Computed values

At the transition-state theory on optB88-vdW//r2SCAN+rVV10 (no better than guessing on published processes) level, the initial uptake of bis(ethylcyclopentadienyl)ruthenium after the inhibitor aniline (100 Pa; a layer with a one-molecule gap in each cell wherever it stays) on bare Ru(0001) vs. a-Ta₂O₅ (4.7 OH/nm²) (partial pressure of the precursor: 10 Pa) (remark: r2SCAN+rVV10 missed its lab check on sticking probabilities; first steps on ideal surfaces, not a film's selectivity; one patch of a glass that a learned potential made; the limits are for a further step that takes 1 s or no time; the slab has a lower form; this approach missed its lab check on selectivity; uptake on Ru(0001) may be too high; uptake on Ta2O5 is rough) shows a lower limit of log_10[R_uptake(Ru(0001))/R_uptake(Ta₂O₅)] at 150 °C of 0.0 and an upper bound on log10 of the uptake-rate ratio, Ru(0001) to Ta₂O₅, at 150 °C of 6.9.